| compound | system | theory | remark | result |
|---|---|---|---|---|
| SiCl4 adsorbed on Si-terminated MnP-type RhSi(011) (axes b < a < c) precovered with 3.8 PF3 per nm² | 1.58 nm² surface supercell | RPBE//rev-vdW-DF2 | the same calculation in rev-vdW-DF2 missed its lab check on clean surfaces | adsorption energy E_ads (negative = bound) 0.30 eV; adsorption energy difference from the bare surface (positive if weaker) 0.02 eV |
| CH3C(CH2)NH2 on Pt(111) | - | r2SCAN+rVV10//rev-vdW-DF2 | the same calculation in rev-vdW-DF2 missed its lab check | adsorption energy E_ads (negative = bound) -2.43 eV; formation energy relative to CH4(g), NH3(g) and H2(g) 1.21 eV |
| Si(OEt)4 adsorbed on hydroxylated monoclinic HfO2(001), with 7.6 bridging OH per nm² | coverage 0.95 × 10¹⁴ cm⁻², molecular state | r2SCAN+rVV10 | not checked against measurements | adsorption energy (negative if bound) -1.83 eV |
| Mo(CH2CHCH2)4 on O-precovered Mo(110) (9.1 O/nm²) | 1.75 nm² surface supercell | optB88-vdW//rev-vdW-DF2 | the same calculation in rev-vdW-DF2 missed its lab check on clean surfaces | adsorption energy E_ads (negative = bound) -1.39 eV |